First-principles data

Task: estimate the r2SCAN result for a Zn atom (bonded to 4 O; 3.20 Å from the defect) at an O vacancy holding one H (charge -1; as H on metal; the missing O was bonded to 5 Zn; nearest metals Zn at 2.0 Å, Zn at 2.0 Å, Zn at 2.2 Å, Zn at 2.4 Å and Zn at 2.5 Å) in amorphous Ga-Zn oxide (Ga:Zn = 1:5) (remark: such values missed their lab check; a learned potential made the glass; it may ionize in a larger cell; metals trap two of the electrons, and in HSE06 such forms are almost never as stable as charge +1).
Answer: ⁶⁷Zn NQCC (C_Q) -16.7 MHz and quadrupolar asymmetry 0.41

Task: estimate the LAK on r2SCAN geometries result for a Zn atom (bonded to 4 O; 2.62 Å from the defect) at interstitial H (charge -1; as a hydroxyl; nearest metals Zn at 2.5 Å, Zn at 2.6 Å, In at 2.7 Å, In at 2.8 Å and In at 3.1 Å) in amorphous In-Ga-Zn oxide (In:Ga:Zn = 1:3:6) (remark: such values missed their lab check; a learned potential made the glass; metals trap two of the electrons, and in HSE06 such forms are almost never as stable as charge +1).
Answer: ⁶⁷Zn NQCC (C_Q) -13.7 MHz

Q: What does HSE06 on r2SCAN geometries give for a Zn atom (with a share of the trapped electrons; neighbours O at 1.98, 2.06 and 2.09 Å; nearest metal Zn at 2.60 Å; 1.67 Å from the defect) at an O vacancy (charge 0; the missing O was bonded to 1 In and 3 Zn; nearest metals Zn at 1.7 Å, Zn at 1.7 Å, Zn at 1.7 Å, In at 2.5 Å and In at 3.4 Å) in a-In-Zn-O (cation ratio In:Zn = 1:5) (remark: such values missed their lab check; a learned potential made the glass)?
A: The ⁶⁷Zn NQCC (C_Q) is 15.7 MHz and the quadrupolar asymmetry is 0.59.